Computed values

## P6_3mc lead iodide (0001) [4H polytype]/P-3m1 CaCd2Sb2(0001) stack
r2SCAN+rVV10 results
work of separation: 0.272 J/m²
shortest distance across: 3.24 Å
interface dipole: -0.358 eV

## Fm-3m calcium selenide (100)/R-3m RbHoSe2(0001) stack
r2SCAN+rVV10 results
work of separation: 0.156 J/m²
shortest distance across: 3.60 Å
interface dipole: 0.492 eV

## Fm-3m lanthanum monosulfide (100)/P2_1/m Ir4Si5(001) stack
r2SCAN+rVV10 results
work of separation: 1.86 J/m²
shortest distance across: 2.79 Å
contact potential: -2.35 eV

## Pnma calcium stannate (001)/F-43m gallium arsenide (110) stack
r2SCAN+rVV10 results
work of separation: 1.36 J/m²
shortest distance across: 1.96 Å
interface dipole: -1.27 eV

## C2/m CuAl(001) on Fm-3m CaS(100)
r2SCAN+rVV10 results
remark: this method failed a lab check: work of separation
work of separation: 0.941 J/m²

## Ia-3 Lu2O3(100) on 4H SiC(11-20)
r2SCAN+rVV10 results
work of separation: 1.80 J/m²
shortest distance across: 1.63 Å
interface dipole: -0.518 eV

## Pmn21 Cu3PSe4(110) on F-43m InSb(100)
r2SCAN+rVV10 results
work of separation: 0.354 J/m²
shortest distance across: 2.56 Å
interface dipole: 0.117 eV

## Pm-3m Ba3SnO(110)/Immm Nb3B4(001) stack
r2SCAN+rVV10 results
work of separation: 1.36 J/m²
shortest distance across: 2.71 Å
contact potential: -2.30 eV

## Pa-3 CoS2(100) on P63/mmc Co(10-10)
r2SCAN+rVV10 results
work of separation: 2.18 J/m²
shortest distance across: 2.09 Å
contact potential: -0.135 eV

## Fm-3m Li2S(111) on P-3m1 Ge2As2Te5(0001)
r2SCAN+rVV10 results
work of separation: 0.301 J/m²
shortest distance across: 3.43 Å
interface dipole: -0.498 eV

## Fm-3m YP(100) on F-43m CdS(110)
r2SCAN+rVV10 results
remark: this method failed a lab check: work of separation
work of separation: 1.02 J/m²

## P63/mmc Zn(0001) on P63mc GaN(10-10)
r2SCAN+rVV10 results
remark: this method failed a lab check: work of separation
work of separation: 1.32 J/m²

## P4_2/mnm titanium dioxide (100)/Pnma lead chloride (001) stack, fit 3
r2SCAN+rVV10 results
work of separation: 0.343 J/m²
shortest distance across: 2.65 Å
interface dipole: 0.600 eV

## Fm-3m lanthanum bismuthide (100)/P4_2/mnm tin dioxide (110) stack
r2SCAN+rVV10 results
remark: this method failed a lab check: work of separation
work of separation: 1.45 J/m²

## F-43m boron arsenide (110)/P2_12_12_1 BeO2H2(001) stack
r2SCAN+rVV10 results
work of separation: 1.03 J/m²
shortest distance across: 1.52 Å
interface dipole: 1.77 eV

## P6_3/mmc boron nitride (0001)/Pbam calcium orthostannate (010) stack
r2SCAN+rVV10 results
work of separation: 0.695 J/m²
shortest distance across: 1.53 Å
interface dipole: 1.55 eV

## Fm-3m calcium oxide (100)/R-3m RbTmO2(0001) stack
r2SCAN+rVV10 results
work of separation: 0.164 J/m²
shortest distance across: 3.58 Å
interface dipole: 0.198 eV

## P63/mmc Mg(10-10) on I4/mmm Gd2BiO2(103)
r2SCAN+rVV10 results
work of separation: 1.10 J/m²
shortest distance across: 1.98 Å
contact potential: 0.132 eV

## Pm-3m Pd3Sn(100)/F-43m aluminum antimonide (100) stack
r2SCAN+rVV10 results
remark: this method failed a lab check: work of separation
work of separation: 3.09 J/m²

## P2/c MgWO4(010) on Pnma SrCaSi(100)
r2SCAN+rVV10 results
work of separation: 0.931 J/m²
shortest distance across: 2.39 Å
interface dipole: 1.02 eV

## I4/mmm indium(110)/Cmc2_1 strontium pyroniobate (010) stack
r2SCAN+rVV10 results
remark: this method failed a lab check: work of separation
work of separation: 0.443 J/m²

## P6_3/m Ba4Ta2O9(0001)/P-3m1 tin disulfide (0001) stack
r2SCAN+rVV10 results
work of separation: 0.255 J/m²
shortest distance across: 3.33 Å
interface dipole: -1.56 eV

## Pm-3m NiAl(110) on Pnma SrHfO3(001)
r2SCAN+rVV10 results
remark: this method failed a lab check: work of separation
work of separation: 1.54 J/m²

## Fm-3m aluminum(111)/Im-3m iron(110) stack
r2SCAN+rVV10 results
work of separation: 3.71 J/m²
shortest distance across: 2.39 Å
contact potential: -0.870 eV